{"compound": "P4/nmm LiOH(001) on P-43m Cu3TaS4(100)", "method": "r2SCAN+rVV10", "work of separation W_sep [J m⁻²]": 0.32, "interface dipole barrier [eV]": -2.84}
{"compound": "CuNb3O8", "space_group": "P21/c", "method": "HSE06 + spin-orbit coupling", "thermopower S at 900 K (undoped, direction of third-highest electrical conductivity) [μV K⁻¹]": 119}
{"compound": "pre-perovskite PbTiO3", "space_group": "I4/m", "system": "Nb on Ti's site, in the growth that favours it most", "method": "r2SCAN with HSE06 band edges", "remark": "further charges may be stable", "charge-state +1 formation energy (EF at the VB maximum) [eV]": -2.12, "charge-state 0 formation energy (EF at the VB maximum) [eV]": 1.19}
{"compound": "ZnAuCaSr", "space_group": "Amm2", "method": "r2SCAN", "zz component of the Au electric-field-gradient tensor in its principal axis system [×10²¹ V/m²]": 22.6, "Au quadrupolar asymmetry parameter ηQ": 0.05, "Au quadrupolar coupling constant CQ (absolute value) [MHz]": 299, "highest ν_NQR(Au) [MHz]": 149}
{"compound": "CdAg2GeTe4", "space_group": "I-4", "method": "GW (G₀W₀@r2SCAN)", "calculated energy gap [eV]": 0.88}
{"compound": "CoNa3F7", "space_group": "Cm", "method": "r2SCAN+U shifted to the HSE06 gap", "RI at 589 nm": 2.47, "direct optical absorption coefficient α at λ = 589 nm [per μm]": 7.4}
{"compound": "Al5Mn2Hf", "space_group": "I4/mmm", "method": "r2SCAN + spin-orbit coupling", "m_orb(Mn) for M ∥ c [μB]": 0.023, "Mn orbital magnetic moment (spin quantization axis along a) [μB]": 0.026}
{"compound": "MnAu2Zn6", "space_group": "C2/m", "method": "r2SCAN", "zz component of the Au electric-field-gradient tensor in its principal axis system [×10²¹ V/m²]": -7.08, "Au quadrupolar asymmetry parameter ηQ": 0.63}
{"compound": "BiSrLi", "space_group": "Pnma", "method": "HSE06 + spin-orbit coupling", "c-axis Seebeck coefficient αc (undoped, T = 300 K) [μV K⁻¹]": 520, "c-axis Seebeck coefficient αc (undoped, T = 600 K) [μV K⁻¹]": 168, "c-axis Seebeck coefficient αc (undoped, T = 900 K) [μV K⁻¹]": 80}
{"compound": "SrMgNi4", "space_group": "F-43m", "method": "r2SCAN", "spin-wave stiffness coefficient [meV Å²]": 754, "micromagnetic exchange stiffness [pJ/m]": 5.0}
{"compound": "HgRb2F4", "space_group": "I4/mmm", "method": "r2SCAN", "zz component of the Hg electric-field-gradient tensor in its principal axis system [×10²¹ V/m²]": -10.4, "Hg quadrupolar asymmetry parameter ηQ": 0.00}
{"compound": "SnBiSbO6", "space_group": "P-31c", "system": "manganese incorporated on the tin sublattice, in the growth environment that most promotes this defect", "method": "r2SCAN with HSE06 band edges", "remark": "further charges may be stable", "formation energy ΔEf with the Fermi level at the center of the bandgap [eV]": 0.04}
{"compound": "AuLaSb2", "space_group": "P4/nmm", "method": "HSEsol", "ΘD [K]": 230}
{"compound": "glassy Fe55B25Co20", "method": "r2SCAN", "remark": "a learned potential made the glass", "Young's modulus [GPa]": 171.389}
{"compound": "Hf3O3N2", "space_group": "Cm", "system": "manganese incorporated on the hafnium sublattice, 2a site, fractional coordinates 0.73, 0, 0.88, growth limit where the defect forms most readily", "method": "r2SCAN with HSE06 band edges", "charge-state +3 formation energy (EF at the VB maximum) [eV]": 0.19, "charge-state +2 formation energy (EF at the VB maximum) [eV]": 0.68, "charge-state +1 formation energy (EF at the VB maximum) [eV]": 1.25}
{"compound": "ZnS", "space_group": "P3m1", "system": "holes", "method": "r2SCAN + spin-orbit coupling", "Seebeck coefficient S at T = 600 K and doping concentration 1e+18 cm⁻³ [μV K⁻¹]": 668, "Seebeck coefficient S at T = 600 K and doping concentration 1e+19 cm⁻³ [μV K⁻¹]": 471, "Seebeck coefficient S at T = 600 K and doping concentration 1e+20 cm⁻³ [μV K⁻¹]": 278, "Seebeck coefficient S at T = 600 K and doping concentration 1e+21 cm⁻³ [μV K⁻¹]": 113}